DFT results

Formula, System, Theory, Remark, Interatomic distance from Pb averaged over its first nearest neighbors (1NN) [Å], Shortest distance from Pb to an atom in its first coordination shell [Å], Maximum nearest-neighbour distance of Pb [Å], Displacement Δr of Pb relative to the host lattice site [Å], Average nearest-neighbor distance of the replaced atom in the undoped crystal [Å], Direction-averaged linear strain of the lattice at zero stress [%]
R3m-phase InGaZnO4 doped on the Zn site at Pb/(Pb + Zn) = 25 at.% (3.1×10²¹ Pb atoms/cm³), "Ga and Zn on distinct layers, neutral supercell dopants, host r2SCAN lattice constants, m site symmetry", r2SCAN, not checked against measurements; the host is distorted throughout the cell, 2.270, 2.265, 2.273, 0.09, 1.987, 1.596